First-principles data

pristine Mo(110), MoO2Cl2 adsorbed on a full inhibitor layer of hexafluoroacetylacetone (enol) (bound by Hhfac → C5HO2F6* + ½ H2; 2.6 per nm²), less one molecule per cell,, 1.54 nm² cell by transition-state theory on optB88-vdW//r2SCAN+rVV10 (remark: not checked against measurements; with estimated vibrations) => Arrhenius desorption activation energy of the intact molecule at 400 °C 3.26 eV, log10(k_des/s⁻¹) for molecular desorption at 250 °C -13.3, log10(k_des/s⁻¹) for molecular desorption at 400 °C -6.2, log10(k_des/s⁻¹) for molecular desorption at 550 °C -1.8
product complex of the vapor-phase ligand redistribution RuF5 + AlH(CH3)2 → RuHF4 + Al(CH3)2F, quartet by ωB97M-V//ωB97X-D3(BJ) (ωB97X-V for some structures) (remark: not checked against measurements) => H − H(separated reactants) at 298 K -483.6 kJ/mol
low-density a-InGaZnO4 model with ρ = 4.75 g·cm⁻³, O atom (bonded to 2 In, 1 Ga and 1 Zn at 1.87 to 2.30 Å), defect-free, quenched sample 2 by r2SCAN with semicore states (remark: such values missed their lab check; a learned potential made the glass) => oxygen-17 quadrupolar coupling C_Q -2.32 MHz
F⁻-induced Si–N bond scission in Si(NH2)2F-NHSiH3 (a cluster representing silicon nitride) in water, 6 further explicit waters, etchant at 1 mol/L, associative path by PBE0-D3(BJ)/SMD//B3LYP-D4 (remark: this method missed its lab check; the change with temperature is unreliable; probably overstates the barrier, as another protonated group would leave first; ωB97M-V's Si-N barriers are far below those from measured etch rates) => lg(k/s⁻¹) per bond from Eyring theory at 80 °C and c(etchant) = 1 mol/L 3.6
Ge (#227), Cu dopant on the Ge lattice site at the Shockley partial with 90° between its line and Burgers vector, Burgers vector 1/6⟨112⟩, line along ⟨110⟩, glide plane (111), core structure: glide set, with the double-period reconstruction, one defect per 16.1 Å of line by r2SCAN (remark: this method missed its lab check in Si) => Eb to the dislocation (Eb > 0 attractive), EF − E_VBM = 0.02 eV 1.00 eV, Eb to the dislocation (Eb > 0 attractive), EF − E_VBM = 0.24 eV 1.04 eV
reaction Rh(Me-amd)(CO)2(g) + 5/2 O3(g) → Rh(s) + 2 HCN(g) + 3 CO(g) + 5/2 O2(g) + CH4(g) + 3/2 H2O(g), Me-amd: N,N'-dimethylacetamidinate by rev-vdW-DF2 (remark: this method missed its lab check, putting depositions too far uphill) => reaction energy without zero-point or thermal corrections -3.83 eV, ΔG at 200 °C with each gas at 1 bar -8.75 eV, ΔG at 300 °C with each gas at 1 bar -9.69 eV, ΔG at 400 °C with each gas at 1 bar -10.63 eV
Pca2₁ HfO2 with 6.25% Sm on cation sites, compensated by vacancies on 1.56% of O sites, stress-free, one quasi-random Hf30Sm2O63 cell, single domain, axis 1 the long one and 3 along the polarization as counted from fluorite by r2SCAN+rVV10 => piezoelectric tensor component e33 at fixed internal coordinates 0.58 C/m2, e33, ionic part -2.05 C/m2, clamped-ion elastic constant C33 440 GPa
a-SiO2 (4.1 OH/nm²), reaction O-H* + GaMe3 → O-GaMe2* + CH4 (GaMe3 = trimethylgallium), 1.45 nm² cell, gas at 10 Pa by transition-state theory on optB88-vdW//r2SCAN+rVV10 (remark: r2SCAN+rVV10 missed its lab check on sticking probabilities; one patch of a glass that a learned potential made; the slab has a lower form) => Arrhenius Ea of the reaction from the adsorbed state at 250 °C 0.16 eV, log10[k(250 °C)/s⁻¹] for the adsorbed precursor state reacting 11.1, log10 of the reverse rate constant in s⁻¹ at 250 °C -1.6, log10 of the reactive sticking probability at 250 °C -0.7
MgSiO3 glass, reaction Mg-O + H2O → Mg-OH + H-O of one molecule with one Mg-O bond, at one 1.91 Å bond picked for a low transition state, with the attacked Mg bonded to 5 O, and the leaving O to 1 Si and 2 Mg at angles of 88° and 170° to the bond by r2SCAN+rVV10 (remark: not checked against measurements; a learned potential made the glass; other bonds change too; the search is unsure in glasses with a metal) => insertion energy of the intact molecule from the gas phase to a site beside the bond in the empty glass -1.45 eV
slab model of the orthorhombic Pca21 HfO2 (001) surface (free-standing, 6 cation layers), polar axis c, with 1 × (F⁻ added on the positive face and H⁺ added on the negative face) per 26 Å² cell by r2SCAN+rVV10 (remark: not checked against measurements) => surface stress σs parallel to the 5.01 Å side of the cell (+ tensile, − compressive) 1.71 N/m, surface stress perpendicular to the 5.01 Å cell edge (tensile positive) -0.91 N/m, shear surface stress along the 5.01 Å cell edge (absolute value) 2.42 N/m
van der Waals homobilayer of HfS2 (twist angle θ = 0°, AbC BcA stacking), sites lettered from the bottom, anions in capitals by rev-vdW-DF2 (remark: not checked against measurements; sensitive to the choice of valence shells) => relative stacking energy (AbC AbC taken as zero) 26.16 meV per unit cell, perpendicular distance between facing atomic planes of neighbouring layers 3.094 Å
gas-phase ligand exchange Ir(hfac)(CO)2 + AlH3 → IrH(CO)2 + AlH2(hfac), hfac: hexafluoroacetylacetonate by ωB97X-D3(BJ) => ΔSTS (298 K, 1 bar, singlet, step 1 of 2, vs. separated reactants) -146.1 J/(mol K), ZPE(TS) − ΣZPE(separated reactants) for step 1 of 2 on the singlet path 6.0 kJ/mol
C-type Dy2O3, In-on-Dy substitution, on the 8a site with 6 O neighbours at a mean 2.28 Å by r2SCAN with HSE06 band edges (remark: the host's gap may be too narrow; 4f levels left out) => (2−/0) defect level above the top of the valence band 4.78 eV, (2−/0) defect level below the bottom of the conduction band 0.67 eV
Pt2CdZn (P4/mmm), r2SCAN structure by r2SCAN with spin–orbit coupling + Boltzmann transport with a constant mean free path (remark: not checked against measurements) => transverse orbital magnetoresistance Δρ/ρ at Bλ = 100 T nm (averaged over three axes) 0.52 %, transverse orbital magnetoresistance Δρ/ρ at Bλ = 1000 T nm (averaged over three axes) 21 %, longitudinal Lorentz-force magnetoresistance Δρ/ρ0 (three-axis mean, B × mean free path = 100 T nm) 0.077 %, longitudinal Lorentz-force magnetoresistance Δρ/ρ0 (three-axis mean, B × mean free path = 1000 T nm) 1.9 %
gaseous TeO2Cl2, name: dichlorodioxotellurium by ωB97X-D3(BJ) => q_Hirshfeld(Te) 0.80 e, Hirshfeld charge on each O atom -0.36 e, Hirshfeld charge on each Cl atom -0.04 e
elementary step CH2* + O* → CH* + OH* on Ir(211) by harmonic transition-state theory on RPBE//rev-vdW-DF2 => log₁₀(k1/s⁻¹), forward step, per site with θ = 1 for each adsorbed reactant, T = 200 °C -6.3, log₁₀(k1/s⁻¹), forward step, per site with θ = 1 for each adsorbed reactant, T = 300 °C -3.0, log₁₀(k1/s⁻¹), forward step, per site with θ = 1 for each adsorbed reactant, T = 400 °C -0.7, log10 of the backward rate constant in site⁻¹ s⁻¹ at 300 °C and unit coverages -2.6
the reaction Cu(CF3C(O)CC(CF3)O)* → Cu* + CF3C(O)CC(CF3)O* on Al-terminated θ-CuAl2(001) by harmonic transition-state theory on r2SCAN+rVV10//rev-vdW-DF2 (remark: the same calculation in rev-vdW-DF2 missed its lab check on barriers; the surface itself rearranges) => log10 of the backward rate constant in site⁻¹ s⁻¹ at 300 °C and unit coverages 5.2
amorphous InGaZnO_x (In/Ga/Zn molar ratio 2/1/2), In atom (bonded to 6 O at 2.16 to 2.29 Å), defect-free, quenched sample 3 by r2SCAN (remark: such values missed their lab check, which had only other elements; a learned potential made the glass) => ¹¹⁵In quadrupolar coupling constant C_Q 134 MHz, η (EFG) 0.13
4H-SiC(0001), with one OH on each top Si atom, ordered monolayer of the silanetriol C8H20O3Si (O-H* + R-Si(OH)3 → O-Si(OH)2R* + H2O, R = octyl) by rev-vdW-DF2 (remark: not checked against measurements; on the hexagonally stacked one of this polytype's two terraces; the silanes aren't cross-linked; a small difference, which magnifies errors) => differential reaction energy per molecule from 3.49 to 4.07 molecules/nm² (negative = favorable) -0.9 eV, differential reaction energy per molecule from 4.07 to 4.88 molecules/nm² (negative = favorable) 2.3 eV
WHCl2 + H⁺ + 2e⁻ channel in the electron ionization of gas-phase WH2Cl2 by B2GP-PLYP-D3(BJ)//ωB97X-D3(BJ) (remark: not checked against measurements) => thermodynamic threshold energy at 0 K 16.46 eV
F on O's site in amorphous In-Zn oxide (In:Zn = 1:1), at an O site originally bonded to Zn at 1.87 Å, Zn at 1.95 Å, In at 2.03 Å, Fermi level at the conduction band minimum, against ½F2 and ½O2 by HSE06 (relaxed in HSE06) (remark: a learned potential made the glass; not checked against measurements; one site in one model) => formation energy in charge state +1 -1.29 eV, formation energy in charge state -1 -0.44 eV
interstitial O at the coincidence interface of B20 CoSi(001) with O-terminated α-quartz SiO2(0001), one solute atom per 1.54 nm², matched at 8:7 surface cells, rotated by 0°, SiO2 strained by 2.9% and 1.8% by PBEsol (remark: the same calculation in r2SCAN missed its lab check; an idealized interface, with no sites tried inside the SiO2; the partner has distorted; the host has moments that may be an artifact; the interface was relaxed in a higher electronic state; the conductor would break within itself first; the fracture surfaces are metastable; the bare oxygen-rich face may have a lower form) => Δ(2γ_int) per solute atom in the Rice-Wang model, solute on the CoSi fracture surface (negative = embrittling) -0.52 eV
aqueous [Ga(C3H4N2)2(H2O)4]³⁺, octahedral, singlet, ligand bound by 2 ring N, protonated at ring N ×2; ligand, in any protonation state: imidazole by ωB97M-V/SMD//B3LYP-D4 with no outer waters => WBI between Ga and the donor N atom in the ligand ring 0.50, lowest Ga–OH2 Wiberg bond index 0.36, WBI_max(Ga–OH₂) 0.38
pristine W(110), (cyclopentadienyl)tris(dimethylamido)hafnium adsorbed on a full inhibitor layer of isopropanol (bound by iPrOH → C3H7O* + ½ H2; 4.0 per nm²), 1.48 nm² cell, gas at 10 Pa by transition-state theory on r2SCAN+rVV10 (remark: not checked against measurements; with estimated vibrations) => log₁₀ of the equilibrium fractional surface coverage of the undissociated molecule at 250 °C, reactions excluded -8.5
Al(111) + 1.2 F/nm² (adsorbed on the bare surface), reaction 1/2 F2(g) → F(surface), 0.83 nm² cell by rev-vdW-DF2//r2SCAN+rVV10 (remark: r2SCAN+rVV10 missed its lab check) => mean energy of reaction for building up this coverage from zero -4.08 eV
TiO2 in its rutile form, (110) film strained 25% of the way to the lattice of RhO2, space group Ima2, the ideal rutile cell's axes a ≤ b by PBEsol on r2SCAN+rVV10 geometries (remark: not checked against measurements; its symmetry isn't settled) => site-averaged aa component of the Ti Born effective charge tensor 6.37 e, bb component of the Born effective charge tensor averaged over Ti sites 6.37 e, average Born effective charge of Ti along the c axis 7.63 e, site-averaged aa component of the O Born effective charge tensor -3.19 e, bb component of the Born effective charge tensor averaged over O sites -3.19 e, average Born effective charge of O along the c axis -3.81 e
β-Si3N4(0001) surface with 6.0 OH/nm² and 6.0 NH/nm², recoil ejection of Si(OH) from the surface, kick along the outward normal to the group Si(OH) as a whole, which has 3 Si-N bonds to the surface and whose Si lies 1.31 Å below the highest atom, 1.50 nm² cell at 0 K, one trajectory after a recoil of 22.09 eV by r2SCAN molecular dynamics => Si(OH) center-of-mass kinetic energy along the surface normal at 5.58 fs 19.72 eV, Si(OH) center-of-mass kinetic energy along the surface normal at 11.2 fs 15.58 eV, Si(OH) center-of-mass kinetic energy along the surface normal at 17.85 fs 11.10 eV, Si(OH) center-of-mass kinetic energy along the surface normal at 26.11 fs 7.51 eV, Si(OH) center-of-mass kinetic energy along the surface normal at 35.83 fs 5.31 eV, Si(OH) center-of-mass kinetic energy along the surface normal at 47.36 fs 4.04 eV
bare, unpassivated (110) RuAl, F atom (bonded to Al and Ru of the surface; one of 3 alike) of reacted hexafluorobutadiene (split into 3 × F (on Al and Ru) and C4F3 (on Al and Ru)), coverage 1.00 per nm² by r2SCAN on r2SCAN+rVV10 geometries (remark: other products may be lower) => F Bader charge (ground state) -0.83 e, F Bader charge (core-hole state, incl. hole charge) -0.10 e, Bader electrons gained by the adsorbate upon core-hole creation (overestimates the charge transfer) 0.38, range (max − min) of F 1s shifts over like atoms in the initial-state approximation 0.39 eV
wurtzite Al0.67Sc0.33N doped with 16.7% Y on the cation sites, stress-free, one quasi-random Al24Sc16Y8N48 cell, uniform polarization reversal through the layered hexagonal structure by r2SCAN+rVV10 => spontaneous polarization Ps (half the switched charge along c) 89.5 μC cm⁻², mean anion–cation relative displacement 0.915 Å, effective charge per anion over the polarization reversal path -3.07 e
the gas-phase oxidative addition Rh(EtCp) + NH3 → RhH(EtCp)(NH2) by ωB97X-D3(BJ) => entropy change from separated reactants to the transition state on the singlet potential energy surface at 298 K and 1 bar -162.4 J/(mol K), vibrational zero-point component of Δ‡H on the singlet PES referenced to the separated reactants -2.0 kJ/mol
gas-phase dissociative electron attachment e⁻ + BMe(NH2)2 → B(NH2)2 + CH3⁻ by CCSD(T)//ωB97X-D3(BJ) (remark: not checked against measurements) => thermodynamic threshold energy at 0 K 4.40 eV
the asymmetric 27.8° grain boundary (2 -8 7)/(-10 4 1) (Σ13) in CsCl-type RhAl by r2SCAN + Landauer transport (remark: this method missed its lab check on pure metals' clean boundaries; a lower structure may exist; a form of nearly equal energy has another resistance) => resistance-area product 3.56 fΩ m², mean electron reflection probability for incidence from the (2 -8 7) grain 59.3 %, mean electron reflection probability for incidence from the (-10 4 1) grain 62.0 %, specific Landauer conductance (per unit area) 0.1702 ×10¹⁵ S/m²